Calculated properties

TlAgTe (thallium silver telluride) [Pnma, no. 62] was studied in r2SCAN+rVV10, where its lowest energy change on exchanging the positions of two dissimilar atoms equals 1.29 eV.
reidite-type hafnium silicate was studied in r2SCAN meta-GGA, where its net magnetization equals 0.0 μB/atom.